Ru2CoSi (ruthenium cobalt silicide) (F-43m) by LDA -> computed VBM–CBM gap 0.00 eV
Sr2PtAuAl12 intermetallic (I4/mmm) by HSE06 -> computed VBM–CBM gap 0.00 eV
WPd2Pt (I4/mmm), +3% biaxial strain in the (001) plane by PBEsol -> computed VBM–CBM gap 0.00 eV
MgC2 (magnesium carbide) (P42/mnm), under biaxial strain of +1.6% in the (001) plane, other dimensions fixed by PBEsol -> computed VBM–CBM gap 2.41 eV
CrV2MoN4 (chromium vanadium molybdenum nitride) (P3m1), P3m1 atomic arrangement with 9% mixed pairs by PBEsol -> computed VBM–CBM gap 0.00 eV
SrYAgSe3 (Cmcm), +0.5% biaxial strain in the (100) plane by HSE06 -> computed VBM–CBM gap 2.24 eV
Ti3Sb (titanium antimonide) (Cmcm) by r2SCAN+rVV10 -> computed VBM–CBM gap 0.00 eV; vs experiment: Ti3Sb (A15, Pm-3n): band gap 0 eV (a metal, no gap)
ZrSi3 (zirconium silicide) (Pm-3m) by PBEsol -> computed VBM–CBM gap 0.00 eV
Nb2MoS4Se2 (P-6m2) by HSE06 -> computed VBM–CBM gap 0.00 eV
C6F4I2 (P21/c), -2% (001) biaxial strain by DD-r2SCANH -> computed VBM–CBM gap 5.63 eV
C9H8INO2S (P-1) by HSE06+D3(BJ) -> computed VBM–CBM gap 3.68 eV
BaAl4O7 (barium aluminum oxide) (C2/c) by HSE06 -> computed VBM–CBM gap 5.44 eV